*CH3CH2CH2 → *CH3CHCH2 + *H over W(110) by RPBE//rev-vdW-DF2 (remark: not checked against measurements) => ΔE_rxn (species adsorbed separately) -0.50 eV
bare (111) face of copper, reaction HfCp(NMe2)3 → C11H22HfN3* + H* (by C-H scission; HfCp(NMe2)3 = (cyclopentadienyl)tris(dimethylamido)hafnium) at a full inhibitor layer of butanethiol (bound by BuSH → C4H9S* + ½ H2; 6.1 per nm²), less one molecule per cell,, 1.48 nm² cell, gas at 10 Pa by transition-state theory on optB88-vdW//r2SCAN+rVV10 (remark: not checked against measurements; a surface atom is drawn up, over an unknown barrier; an unconfirmed saddle; with estimated vibrations) => activation energy for reaction out of the adsorbed state from the Arrhenius equation at 250 °C 2.31 eV, log10 of the first-order rate constant for reaction of the adsorbed species, in s⁻¹, at 250 °C -9.5, log10 of the fraction of impinging molecules that react at 250 °C -20.2
surface-hydroxylated m-HfO2(-111) (2.3 OH_t and 2.3 OH_br per nm²), N atom (in C8H25N4Sn; bonded to 2 C and Sn, and to Hf of the surface; one of 2 alike) of reacted Sn(NMe2)4 (turned into C8H25N4Sn (with H from the slab, on Hf and O)), coverage 0.76 per nm² by r2SCAN ΔSCF on r2SCAN+rVV10 geometries (remark: its lab check passed, but had no case like this; other products may be lower) => N 1s core-electron binding energy (CEBE) from the adsorbate-free substrate's vacuum level on a scale anchored to one measured line 403.36 eV
formation of Mo(HF)NF5* from Mo(NH)F6* on the Mo/N-terminated (001) surface of β-Mo2N by harmonic transition-state theory on optB88-vdW//rev-vdW-DF2 (remark: the same calculation in rev-vdW-DF2 missed its lab check on barriers; a reactant or product has no intact minimum; further bonds break past the saddle) => log10(k_1/s⁻¹), forward step, T = 200 °C 4.8, log10(k_1/s⁻¹), forward step, T = 300 °C 6.2, log10(k_1/s⁻¹), forward step, T = 400 °C 7.2
Rh (Fm-3m), scandium on the rhodium sublattice at the γ_us configuration for (111) slip by 1/6[11-2] by RPBE on r2SCAN geometries (remark: not checked against measurements) => E_seg at the site nearest the fault plane, negative for binding -0.117 eV, E_seg at the most stable site near the fault, negative for binding -0.104 eV
gas-phase dissociative electron attachment e⁻ + BMe2I → BMeI⁻ + CH3 by r2SCAN-D4//ωB97X-D3(BJ) (remark: not checked against measurements) => 0 K thermochemical threshold energy 3.32 eV
an isolated pair of neutral Rb and Sr atoms, lowest electronic state found by scalar-relativistic r2SCAN => HOMO energy at 3.5 Å -2.42 eV, HOMO energy at 3.75 Å -2.42 eV, HOMO energy at 4 Å -2.44 eV
fluorite CaF2, Ta interstitial defect (Ta_i) by DFT-r2SCAN (remark: this charge state isn't settled) => Q_Bader(Ta), q = -1 0.05 e
V_N–O_B pair in isolated 1L h-BN by dielectric-dependent range-separated hybrid r2SCAN => most stable charge state for E_F at midgap 0.00 e, upper limit of the stable charge-state range 1 e, lowest thermodynamically stable charge state -1 e
wurtzite GaN (P63mc), Mn on Ga's site next to interstitial H, charge +1, Cs symmetry, local vibrational mode: the 3rd highest of 4 by HSE06 at r2SCAN's lattice (remark: may lie within the host's longitudinal optical band) => vibrational frequency in the harmonic approximation 772 cm-1
Cu2O(100) with 5.6 bridging OH per nm² (a model of copper's native oxide), reaction O-H* + MoCl5 → O-MoCl4* + HCl at a full inhibitor layer of aniline (bound by aniline + OH* → C6H6N* + H2O; 4.2 per nm²), 1.43 nm² cell by rev-vdW-DF2//r2SCAN+rVV10 (remark: not checked against measurements; the adsorbed precursor is ionized, so this holds only at about one per cell) => reaction barrier from the adsorbed state 2.36 eV
gas-phase elimination of an atomic iodine anion from SnBr3I⁻ to leave SnBr3 by ωB97M-V//ωB97X-D3(BJ) (remark: not checked against measurements) => ΔE_diss(0 K) 1.99 eV
clean (010)-oriented NiSi surface (Pnma convention, b shorter than a and c), surface Ni atom (bonded to 4 Si, and to C of the adsorbate; level with the adsorbate-free surface's top heavy atom) beside reacted CF3COOH (split into OH (on Si) and C2F3O (on Ni and Si)), coverage 0.89 per nm² by r2SCAN on r2SCAN+rVV10 geometries (remark: the thin slab distorts; the surface is metastable, as it has a lower form; other products may be lower) => Ni Bader charge (ground state) -0.39 e, final-state Bader charge of Ni, including the core-hole charge -0.04 e
Hf0.5Zr0.5O2 on Si(001) with an interfacial SiO2 layer, O atom (bonded to 2 Si at 1.65 to 1.66 Å with an angle of 139°; 2.6 Å from the defect's centre; 2.9 Å into the amorphous SiO2 from the Si/SiO2 interface at the channel's upper face) at an O vacancy (charge 0; 2.2 Å into the amorphous SiO2 from the Si/SiO2 interface at the channel's upper face) in a stack by HSE06 ΔSCF (remark: atoms' shifts narrowly missed their lab check; one small model of the interface) => ΔBE (O 1s, same atom, with defect minus without) -0.38 eV
amorphous indium aluminum oxide with In:Al = 2:1 by DFT-HSE06 (remark: a learned potential made the glass; not checked against measurements) => VBM projected onto In, as a share of the total 4 %, VBM projected onto Al, as a share of the total 1 %, VBM projected onto O, as a share of the total 95 %
2-atom tungsten cluster supported on clean CoSi2(111) with Si-Co-Si trilayer termination, lowest form found, unreacted with the surface by r2SCAN+rVV10 (remark: this method missed its lab check; rests on an intact structure that is metastable against reacting with the surface; the flat form isn't level) => binding energy per atom relative to isolated adatoms (positive = bound) -1.18 eV, energy cost of splitting off one atom as an isolated adatom -2.35 eV, formation energy per atom relative to the bulk metal 1.79 eV, cohesive energy per atom of the adsorbed cluster, including its bonding to the surface, vs. free atoms (positive = bound) 6.56 eV